Calculated properties

We ran r2SCAN+rVV10 on KLiPtBr6 (P312) and found that its hole eff. mass (ab plane) is 4.7 m0 and its m_h* along c is 2.3 m0.